According to PET-OMAD-S (machine-learned potential), orthorhombic V3MoW [Cmcm, #63] has a G_VRH of 42.72 GPa, an E_VRH of 120.0 GPa, a frequency of the highest optical mode at Γ in the computed cell of 280.6 cm-1, a formation energy referenced to the I4/mmm phases of V3W2 and V3Mo2 of 1.364 meV per atom, a Poisson's ratio ν_H in the Hill approximation of 0.405 and a longitudinal sound speed in the polycrystalline material of 5.078 km s⁻¹.

At the GGA-PBEsol level, tetragonal K2PtF4 [P4/mmm, #123] shows a G_VRH of 12.23 GPa, an E_VRH of 31.17 GPa, a second-order elastic constant C11 of 43.67 GPa, a second-order elastic constant C12 of 13.66 GPa and a second-order elastic constant C13 of 13.31 GPa.

According to DFT-LDA, rhombohedral cesium hexachloroantimonate(V) (CsSbCl6) [R-3, #148] has a G_VRH of 9.26 GPa, an E_VRH of 24.02 GPa, a second-order elastic constant C11 of 34.65 GPa, a second-order elastic constant C12 of 13.62 GPa and a second-order elastic constant C13 of 9.36 GPa.

According to PET-MAD-S 1.6 (machine-learned potential), tetragonal CsRbNa2S2 [P4mm, #99] has a G_VRH of 12.28 GPa, an E_VRH of 31.32 GPa, a second-order elastic constant C11 of 46.03 GPa, a second-order elastic constant C12 of 6.55 GPa, a second-order elastic constant C13 of 18.12 GPa and a second-order elastic constant C33 of 31.86 GPa.

According to PET-MAD-S 1.6 (machine-learned potential), tetragonal Cd4SnS5 [I4/mmm, #139] has a G_VRH of 32.47 GPa, an E_VRH of 84.48 GPa, a second-order elastic constant C11 of 111.5 GPa, a second-order elastic constant C12 of 53.17 GPa, a second-order elastic constant C13 of 47.10 GPa and a second-order elastic constant C33 of 118.9 GPa.

At the GGA-PBEsol level, rhombohedral Hg4S3Te [R3m, #160] shows a G_VRH of 13.97 GPa, an E_VRH of 38.55 GPa, a second-order elastic constant C11 of 77.13 GPa, a second-order elastic constant C12 of 43.22 GPa, a second-order elastic constant C13 of 38.20 GPa and a second-order elastic constant C33 of 86.55 GPa.

According to GGA-PBEsol, monoclinic Ba4PIBr4 [Cm, #8] has a G_VRH of 9.79 GPa, an E_VRH of 24.30 GPa, a frequency of the highest optical mode at Γ in the computed cell of 197.4 cm-1, a Poisson's ratio ν_H in the Hill approximation of 0.241, a longitudinal sound speed in the polycrystalline material of 2.577 km s⁻¹ and a transverse acoustic velocity v_T in polycrystalline form of 1.506 km s⁻¹.

At the PET-OMAD-S (machine-learned potential) level, monoclinic In4N3P [Cm, #8] shows a G_VRH of 40.46 GPa, an E_VRH of 107.5 GPa, a Poisson's ratio ν_H in the Hill approximation of 0.328, a hardness (Vickers, empirical estimate) of 6.110 GPa, a longitudinal sound speed in the polycrystalline material of 5.037 km s⁻¹ and a transverse acoustic velocity v_T in polycrystalline form of 2.548 km s⁻¹.

At the PET-OMat-S (machine-learned potential) level, Zn4SSe2Te [I-4] shows a G_VRH of 26.78 GPa, an E_VRH of 68.96 GPa, a second-order elastic constant C11 of 76.75 GPa, a second-order elastic constant C12 of 43.25 GPa, a second-order elastic constant C13 of 42.72 GPa and a second-order elastic constant C33 of 76.38 GPa.

According to MACE-MPA-0 (machine-learned potential), hexagonal AuRhO2 [P63/mmc, #194] has a G_VRH of 45.07 GPa, an E_VRH of 122.2 GPa, a second-order elastic constant C11 of 182.5 GPa, a second-order elastic constant C12 of 107.6 GPa, a second-order elastic constant C13 of 102.1 GPa and a second-order elastic constant C33 of 314.4 GPa.

At the GGA-PBEsol level, CsNaS [P63/mmc] shows a G_VRH of 12.96 GPa, an E_VRH of 32.32 GPa, a second-order elastic constant C11 of 46.11 GPa, a second-order elastic constant C12 of 17.33 GPa and a second-order elastic constant C13 of 12.63 GPa.

According to GGA-PBEsol, hexagonal Zr2Sn [P63/mmc, #194] has a G_VRH of 58.43 GPa, an E_VRH of 150.2 GPa, a second-order elastic constant C11 of 206.4 GPa, a second-order elastic constant C12 of 96.58 GPa, a second-order elastic constant C13 of 51.35 GPa and a second-order elastic constant C33 of 239.0 GPa.

At the MACE-MPA-0 (machine-learned potential) level, monoclinic Pb2BiNbO6 [C2/m, #12] shows a G_VRH of 36.76 GPa, an E_VRH of 99.72 GPa, a Poisson's ratio ν_H in the Hill approximation of 0.356, a longitudinal sound speed in the polycrystalline material of 4.360 km s⁻¹, a transverse acoustic velocity v_T in polycrystalline form of 2.059 km s⁻¹ and a Debye temperature derived from elastic moduli of 276.3 K.

According to PET-OMAD-S (machine-learned potential), TiNbAu [P-3m1] has a G_VRH of 38.74 GPa, an E_VRH of 107.3 GPa, a second-order elastic constant C11 of 227.7 GPa, a second-order elastic constant C12 of 150.4 GPa, a second-order elastic constant C13 of 98.28 GPa and a second-order elastic constant C33 of 245.7 GPa.

According to PET-OMat-S (machine-learned potential), rhombohedral BaHfAs2 [R-3m, #166] has a G_VRH of 37.52 GPa, an E_VRH of 94.37 GPa, a second-order elastic constant C11 of 107.5 GPa, a second-order elastic constant C12 of 32.99 GPa, a second-order elastic constant C13 of 47.25 GPa and a second-order elastic constant C33 of 116.9 GPa.

At the AM05 level, cubic Al4SbBi3 [P-43m, #215] shows a G_VRH of 24.98 GPa, an E_VRH of 63.05 GPa, a second-order elastic constant C11 of 67.40 GPa, a second-order elastic constant C12 of 32.52 GPa, a second-order elastic constant C44 of 31.79 GPa and a Poisson's ratio ν_H in the Hill approximation of 0.262.

According to SevenNet-l3i5 (machine-learned potential), hexagonal BeCuP [P63mc, #186] has a G_VRH of 32.60 GPa, an E_VRH of 86.80 GPa, a second-order elastic constant C11 of 191.0 GPa, a second-order elastic constant C12 of 71.32 GPa, a second-order elastic constant C13 of 33.96 GPa and a second-order elastic constant C33 of 134.3 GPa.

According to PET-MAD-S 1.6 (machine-learned potential), orthorhombic Ca3SeTe2 [Immm, #71] has a G_VRH of 28.41 GPa, an E_VRH of 69.76 GPa, a Poisson's ratio ν_H in the Hill approximation of 0.228, a longitudinal sound speed in the polycrystalline material of 4.413 km s⁻¹, a transverse acoustic velocity v_T in polycrystalline form of 2.620 km s⁻¹ and a Debye temperature derived from elastic moduli of 276.8 K.

At the vdW-DF3-opt1 level, BaSrAlNbO6 [F-43m] shows a G_VRH of 110.5 GPa, an E_VRH of 274.4 GPa, a frequency of the highest optical mode at Γ in the computed cell of 794.7 cm-1, a Poisson's ratio ν_H in the Hill approximation of 0.241, a longitudinal sound speed in the polycrystalline material of 7.350 km s⁻¹ and a transverse acoustic velocity v_T in polycrystalline form of 4.294 km s⁻¹.

At the GGA-PBEsol level, rhombohedral NaLu2NbO6 [R3, #146] shows a G_VRH of 56.19 GPa, an E_VRH of 143.9 GPa, a second-order elastic constant C11 of 218.0 GPa, a second-order elastic constant C12 of 103.6 GPa and a second-order elastic constant C13 of 54.91 GPa.

At the GGA-PBEsol level, monoclinic Pb2Sn4Te3Se3 [C2/m, #12] (remark: doubtful: it relaxed to a cell whose proportions differ from the given one's by over 8%) shows a G_VRH of 28.08 GPa, an E_VRH of 70.70 GPa, a frequency of the highest optical mode at Γ in the computed cell of 132.9 cm-1, a formation energy referenced to the Immm phases of PbSn2Te3 and PbSn2Se3 of 14.57 meV per atom, a Poisson's ratio ν_H in the Hill approximation of 0.259 and a longitudinal sound speed in the polycrystalline material of 3.483 km s⁻¹.

According to GGA-PBEsol, MgLa2ZrO6 [C2/m] has a G_VRH of 70.19 GPa, an E_VRH of 180.7 GPa, a Poisson's ratio ν_H in the Hill approximation of 0.287, a longitudinal sound speed in the polycrystalline material of 6.143 km s⁻¹ and a transverse acoustic velocity v_T in polycrystalline form of 3.355 km s⁻¹.

According to PET-MAD-S 1.6 (machine-learned potential), K2TeBr4I2 [I4/m] has a G_VRH of 5.31 GPa, an E_VRH of 13.87 GPa, a second-order elastic constant C11 of 17.93 GPa, a second-order elastic constant C12 of 5.71 GPa, a second-order elastic constant C13 of 9.47 GPa and a second-order elastic constant C33 of 24.68 GPa.

According to GGA-PBEsol, γ-CuBr [F-43m] has a G_VRH of 12.30 GPa, an E_VRH of 34.30 GPa, a second-order elastic constant C11 of 63.06 GPa, a second-order elastic constant C12 of 49.85 GPa, a second-order elastic constant C44 of 18.62 GPa and a Poisson's ratio ν_H in the Hill approximation of 0.395. In experiments on it, the C11 is 43.5 GPa, the C12 is 34.9 GPa and the C44 is 14.7 GPa.